DFT-LDA run on LiScAuGa in F-43m finished: atomic volume = 15.5 Å³ per atom
r2SCAN meta-GGA run on Sr2ZnIn3 in Cm finished: room-temperature resistivity = 34.0 uOhm cm
DFT (PBEsol) run on ordered SrTa0.5Nb0.5F7 in Pm, ε_biax = +0.75% in the (001) plane finished: atomic volume = 13.2 Å³ per atom
WC run on Li3SeO4F in P-43m (remark: doubtful) finished: direction-averaged hole mass mh (harmonic mean) = 2.794 m_e
PET-OMAD-S (machine-learned potential) run on Sr4Zn in I4/mmm finished: Voigt–Reuss–Hill shear modulus = 10.73 GPa, Young's modulus E in the Hill approximation = 26.03 GPa, elastic modulus C11 = 36.47 GPa, elastic modulus C12 = 2.37 GPa, elastic modulus C13 = 8.51 GPa, elastic modulus C33 = 24.54 GPa
r2SCAN meta-GGA run on ordered In0.75Al0.25P0.25As0.75 in R3m, uniaxial strain ε = +3% along [1-100] finished: lowest zone-center optical phonon frequency (negative if imaginary) = 38.33 cm⁻¹
DFT-LDA run on Cs2SN2 in R-3m finished: direction-averaged hole mass mh (harmonic mean) = 1.545 m_e, Voigt–Reuss–Hill shear modulus = 12.07 GPa, Young's modulus E in the Hill approximation = 30.88 GPa, elastic modulus C11 = 40.93 GPa, elastic modulus C12 = 16.80 GPa
HSE06 hybrid DFT run on Ca2TaNO3 in Cmcm finished: calculated minimum vertical band gap = 2.038 eV
BEEF-vdW run on In5GaAsPSb4 in Cm, uniaxial strain ε = +1% along [100] finished: atomic volume = 33.2 Å³ per atom
PET-OMAD-S+D3(BJ) (machine-learned potential) run on RhAsSe in P213 finished: highest Γ-point phonon frequency of the simulation cell = 281.0 cm⁻¹
r2SCAN meta-GGA run on MgNbNi2 in P4/mmm (remark: without LO-TO splitting) finished: top zone-centre optical mode = 291 cm⁻¹
HSE06 hybrid DFT run on Na2MnSnTe4 in P-4 (remark: doubtful: it relaxed to a cell whose proportions differ from the given one's by over 8%) finished: calculated band gap = 2.02 eV
r2SCAN meta-GGA run on ordered CaGeTe0.5Se1.5 in Pm finished: effective mass of electrons = 0.27 m_e
DFT-LDA run on AlB2-type VB2 in P6/mmm finished: lowest zone-center optical phonon frequency (negative if imaginary) = 496.4 cm⁻¹
CHGNet 0.3.0 (machine-learned potential) run on SrPt5 in P6/mmm, ε_biax = +1.2% in the (10-10) plane finished: E_strain = 2.973 meV atom⁻¹, mean in-plane stress σ∥ (positive = tensile) = 2.081 GPa
EAM (force field) run on NiCuAg3 in Cm, under 8 GPa pressure finished: atomic volume = 14.4 Å³ per atom